Formula, Symmetry, System, Functional, Remark, Result
MoP, P-6m2, "Ti impurity, Δμ_i ≤ 0 and vacancy E_f ≥ 0 as the only bounds on the rich limits, no limits from other compounds", optB86b-vdW on r2SCAN geometries, not checked against measurements, "activation energy for interstitial diffusion at equilibrium under Mo-rich conditions, referenced to the most stable site 7.19 eV; activation energy for interstitial diffusion at equilibrium under P-rich conditions, referenced to the most stable site 8.56 eV"
Ti2N, P42/mnm, "dissolved In, rich limits set by the pure elements or spontaneous vacancies, ignoring other compounds", r2SCAN, "not checked against measurements; a lower, disordered structure isn't counted; this route is in doubt", "activation energy for interstitial diffusion at equilibrium under Ti-rich conditions, referenced to the most stable site 3.13 eV; activation energy for interstitial diffusion at equilibrium under N-rich conditions, referenced to the most stable site 5.33 eV"
NbSi2, P6222, "In impurity, Δμ_i ≤ 0 and vacancy E_f ≥ 0 as the only bounds on the rich limits, no limits from other compounds", r2SCAN, not checked against measurements, "activation energy for interstitial diffusion at equilibrium under Nb-rich conditions, referenced to the most stable site 5.74 eV; activation energy for interstitial diffusion at equilibrium under Si-rich conditions, referenced to the most stable site 4.94 eV"
ZrN, Fm-3m, "Mg impurity, Δμ_i ≤ 0 and vacancy E_f ≥ 0 as the only bounds on the rich limits, no limits from other compounds", optB86b-vdW on r2SCAN geometries, not checked against measurements, "activation energy for interstitial diffusion at equilibrium under Zr-rich conditions, referenced to the most stable site 9.22 eV; activation energy for interstitial diffusion at equilibrium under N-rich conditions, referenced to the most stable site 12.04 eV"
NbC, Fm-3m, "dissolved In, rich limits set by the pure elements or spontaneous vacancies, ignoring other compounds", optB86b-vdW on r2SCAN geometries, not checked against measurements; this route is in doubt, "activation energy for interstitial diffusion at equilibrium under Nb-rich conditions, referenced to the most stable site 10.55 eV; activation energy for interstitial diffusion at equilibrium under C-rich conditions, referenced to the most stable site 10.67 eV"
Ni3Si, Pm-3m, "Cu impurity, Δμ_i ≤ 0 and vacancy E_f ≥ 0 as the only bounds on the rich limits, no limits from other compounds", optB86b-vdW on r2SCAN geometries, not checked against measurements, "activation energy for interstitial diffusion at equilibrium under Ni-rich conditions, referenced to the most stable site 3.63 eV; activation energy for interstitial diffusion at equilibrium under Si-rich conditions, referenced to the most stable site 4.22 eV"
Ti5Si3, P63/mcm, "Cr impurity, Δμ_i ≤ 0 and vacancy E_f ≥ 0 as the only bounds on the rich limits, no limits from other compounds", RPBE on r2SCAN geometries, not checked against measurements; this route is in doubt, "activation energy for interstitial diffusion at equilibrium under Ti-rich conditions, referenced to the most stable site 2.10 eV; activation energy for interstitial diffusion at equilibrium under Si-rich conditions, referenced to the most stable site 3.30 eV"
RhSi, Pnma, "Cu impurity, Δμ_i ≤ 0 and vacancy E_f ≥ 0 as the only bounds on the rich limits, no limits from other compounds", r2SCAN, not checked against measurements, "activation energy for interstitial diffusion at equilibrium under Rh-rich conditions, referenced to the most stable site 2.17 eV; activation energy for interstitial diffusion at equilibrium under Si-rich conditions, referenced to the most stable site 3.01 eV"
HfC, Fm-3m, "Cr impurity, Δμ_i ≤ 0 and vacancy E_f ≥ 0 as the only bounds on the rich limits, no limits from other compounds", optB86b-vdW on r2SCAN geometries, not checked against measurements, "activation energy for interstitial diffusion at equilibrium under Hf-rich conditions, referenced to the most stable site 5.43 eV; activation energy for interstitial diffusion at equilibrium under C-rich conditions, referenced to the most stable site 6.85 eV"
W2C, P-31m, "V impurity, Δμ_i ≤ 0 and vacancy E_f ≥ 0 as the only bounds on the rich limits, no limits from other compounds", RPBE on r2SCAN geometries, not checked against measurements, "activation energy for interstitial diffusion at equilibrium under W-rich conditions, referenced to the most stable site 6.15 eV; activation energy for interstitial diffusion at equilibrium under C-rich conditions, referenced to the most stable site 6.20 eV"
HfB2, P6/mmm, "Co impurity, Δμ_i ≤ 0 and vacancy E_f ≥ 0 as the only bounds on the rich limits, no limits from other compounds", r2SCAN, not checked against measurements; may not be converged with the cell's size; this route is in doubt, "activation energy for interstitial diffusion at equilibrium under Hf-rich conditions, referenced to the most stable site 7.28 eV; activation energy for interstitial diffusion at equilibrium under B-rich conditions, referenced to the most stable site 7.27 eV"
V2N, P-31m, "In impurity, Δμ_i ≤ 0 and vacancy E_f ≥ 0 as the only bounds on the rich limits, no limits from other compounds", RPBE on r2SCAN geometries, not checked against measurements, "activation energy for interstitial diffusion at equilibrium under V-rich conditions, referenced to the most stable site 5.54 eV; activation energy for interstitial diffusion at equilibrium under N-rich conditions, referenced to the most stable site 6.82 eV"
TaN, P-62m, "Co impurity, Δμ_i ≤ 0 and vacancy E_f ≥ 0 as the only bounds on the rich limits, no limits from other compounds", RPBE on r2SCAN geometries, not checked against measurements; may not be converged with the cell's size; this route is in doubt, "activation energy for interstitial diffusion at equilibrium under Ta-rich conditions, referenced to the most stable site 4.18 eV; activation energy for interstitial diffusion at equilibrium under N-rich conditions, referenced to the most stable site 6.14 eV"
ZrSi2, Cmcm, "Rh impurity, Δμ_i ≤ 0 and vacancy E_f ≥ 0 as the only bounds on the rich limits, no limits from other compounds", optB86b-vdW on r2SCAN geometries, not checked against measurements, "activation energy for interstitial diffusion at equilibrium under Zr-rich conditions, referenced to the most stable site 3.32 eV; activation energy for interstitial diffusion at equilibrium under Si-rich conditions, referenced to the most stable site 3.02 eV"
MoN, Pnma, "dissolved Au, rich limits set by the pure elements or spontaneous vacancies, ignoring other compounds", RPBE on r2SCAN geometries, "not checked against measurements; the perfect host can distort, which makes this less sure; this route is in doubt", "activation energy for interstitial diffusion at equilibrium under Mo-rich conditions, referenced to the most stable site 7.16 eV; activation energy for interstitial diffusion at equilibrium under N-rich conditions, referenced to the most stable site 7.59 eV"
RuSi, Pm-3m, "V impurity, Δμ_i ≤ 0 and vacancy E_f ≥ 0 as the only bounds on the rich limits, no limits from other compounds", PBEsol on r2SCAN geometries, not checked against measurements; the lone guest isn't fully relaxed; this route is in doubt, "activation energy for interstitial diffusion at equilibrium under Ru-rich conditions, referenced to the most stable site 7.20 eV; activation energy for interstitial diffusion at equilibrium under Si-rich conditions, referenced to the most stable site 7.53 eV"
ZrB2, P6/mmm, "dissolved Mn, rich limits set by the pure elements or spontaneous vacancies, ignoring other compounds", r2SCAN, not checked against measurements; may not be converged with the cell's size; this route is in doubt, "activation energy for interstitial diffusion at equilibrium under Zr-rich conditions, referenced to the most stable site 6.59 eV; activation energy for interstitial diffusion at equilibrium under B-rich conditions, referenced to the most stable site 9.79 eV"
Nb2N, P-31m, "dissolved In, rich limits set by the pure elements or spontaneous vacancies, ignoring other compounds", r2SCAN, "not checked against measurements; a lower, disordered structure isn't counted; this route is in doubt", "activation energy for interstitial diffusion at equilibrium under Nb-rich conditions, referenced to the most stable site 6.40 eV; activation energy for interstitial diffusion at equilibrium under N-rich conditions, referenced to the most stable site 7.98 eV"
Mo3Si, Pm-3n, "dissolved Ta, rich limits set by the pure elements or spontaneous vacancies, ignoring other compounds", optB86b-vdW on r2SCAN geometries, not checked against measurements, "activation energy for interstitial diffusion at equilibrium under Mo-rich conditions, referenced to the most stable site 9.04 eV; activation energy for interstitial diffusion at equilibrium under Si-rich conditions, referenced to the most stable site 9.45 eV"
Ta2C, P-3m1, "dissolved Sn, rich limits set by the pure elements or spontaneous vacancies, ignoring other compounds", optB86b-vdW on r2SCAN geometries, not checked against measurements, "activation energy for interstitial diffusion at equilibrium under Ta-rich conditions, referenced to the most stable site 8.08 eV; activation energy for interstitial diffusion at equilibrium under C-rich conditions, referenced to the most stable site 9.07 eV"
TiC, Fm-3m, "dissolved Pd, rich limits set by the pure elements or spontaneous vacancies, ignoring other compounds", PBEsol on r2SCAN geometries, not checked against measurements, "activation energy for interstitial diffusion at equilibrium under Ti-rich conditions, referenced to the most stable site 5.76 eV; activation energy for interstitial diffusion at equilibrium under C-rich conditions, referenced to the most stable site 6.43 eV"
Ta, Im-3m, Pd impurity, RPBE on r2SCAN geometries, the same calculation in r2SCAN missed its lab check, "Q_int (equilibrium, from the most stable site) 4.14 eV"
Mo2C, Pbcn, "Li impurity, Δμ_i ≤ 0 and vacancy E_f ≥ 0 as the only bounds on the rich limits, no limits from other compounds", r2SCAN, not checked against measurements, "activation energy for interstitial diffusion at equilibrium under Mo-rich conditions, referenced to the most stable site 3.81 eV; activation energy for interstitial diffusion at equilibrium under C-rich conditions, referenced to the most stable site 4.07 eV"
NiSi2, Fm-3m, "dissolved Na, rich limits set by the pure elements or spontaneous vacancies, ignoring other compounds", PBEsol on r2SCAN geometries, not checked against measurements, "activation energy for interstitial diffusion at equilibrium under Ni-rich conditions, referenced to the most stable site 4.72 eV; activation energy for interstitial diffusion at equilibrium under Si-rich conditions, referenced to the most stable site 4.04 eV"